Formula  Symmetry  System  Method  Remark  Result  expt.
tin germanide (SnGe3)  P-3m1  (10-10) face, slab thickness 7.2 Å, H-passivated  r2SCAN meta-GGA  -  slab thickness between the outermost non-H nuclei 6.050 Å; closest contact distance among atoms other than hydrogen 2.444 Å  -
tin germanide (SnGe7)  P3m1  antimony dopant on a tin site (SbSn), substituted fraction x = 1/4  DFT (PBEsol)  -  energy of substitution 0.41 eV  -
SnSiO4  P21  neutral vacant oxygen site (VO) (site 2 of 4), 24-atom cell, μi = μi(pure element)  vdW-DF  doubtful: it includes the strain energy of another functional's geometry  ΔEf 3.23 eV  -
Ta5NbSb2  P-4m2  -  DFT (PBE)  -  mean atomic volume 18.6 Å3/atom  -
CdCl2  R-3m  sheet, 3 layers  PBE+D3(BJ)  -  ionization energy 7.96 eV  -
Mo3ReS5Se3  Pm  -  BLYP  doubtful: it includes the strain energy of another functional's geometry  E_mix (ref. Mo4S5Se3 and Re4S5Se3, both Pm) 26.32 meV per atom  -
TiTa2Ge2Si4  C2  neutral Si vacancy (next to 2 Ge, 7 Si, 2 Ta and 3 Ti), 27-atom cell, from the pure elements  DFT (PBE)  -  ΔEf 2.30 eV  -
WSSe  R3m  atomically thin sheet, 2 monolayers  optB86b-vdW  -  harmonic mean of the directional hole effective masses 1.133 m₀  -
indium gallium aluminum antimonide (InGa2Al2Sb5)  Cm  neutral vacant antimony site (VSb) (next to 1 Ga and 3 In), 30-atom cell, μi = μi(pure element)  DFT-LDA  doubtful: it includes the strain energy of another functional's geometry  ΔEf 1.95 eV  -
rutile (TiO2)  -  (100) face, 4.6 Å thick film  WC  -  electron affinity 4.72 eV  TiO2 (rutile, P42/mnm): electron affinity = 3.9 eV (approximate)
intermetallic PtNi3 (110) surface  P4/mmm  5.6 Å thick film  DFT (PBEsol)  -  mean nearest-neighbour distance 2.420 Å; z_max − z_min of the slab's atomic positions 3.814 Å; smallest interatomic separation 2.357 Å  -
CuBaSbF  P4/nmm  -  r2SCAN meta-GGA  -  density of states N(E) averaged over approximately EF ± 0.2 eV 0.345 states/eV per atom  -